Ca$_2$AgOsO$_6$ (#146) / DFT-r2SCAN / magnetisation: 0.087 T / spin polarisation at Fermi level: 100 %
La2VAgN (P4/mmm) / DFT-r2SCAN / magnetisation: 0.25 T / spin polarisation at Fermi level: -1 %
Ti$_6$MnGe$_2$ (#189) / DFT-r2SCAN / magnetisation: 0.23 T / spin polarisation at Fermi level: 33 %
Y$_2$ScIn$_2$ (#71) / DFT-r2SCAN / magnetisation: 0.10 T / spin polarisation at Fermi level: 53 %
Fr$_2$NbI$_2$Br$_4$ (#139) / r²SCAN+rVV10 / magnetisation: 0.034 T
MgFe$_5$ (#216) / DFT-r2SCAN / magnetisation: 1.88 T / spin polarisation at Fermi level: -79 %
Rb4MgPu3O12 (Im-3m) / DFT-r2SCAN / magnetisation: 0.23 T
Zr$_6$RhIn$_2$ (#189) / DFT-r2SCAN / magnetisation: 0.077 T / spin polarisation at Fermi level: -15 %
Cs$_2$CaMnF$_6$ (#225) / r²SCAN+U / magnetisation: 0.34 T
Fe$_2$HCl$_6$ (#2) / r²SCAN+U+rVV10 / magnetisation: 0.054 T
Cu$_2$Cl$_3$ (#9) / DFT-r2SCAN / magnetisation: 0.11 T / spin polarisation at Fermi level: -96 %
ThSc$_4$Mg$_3$ (#123) / DFT-r2SCAN / magnetisation: 0.013 T / spin polarisation at Fermi level: 8 %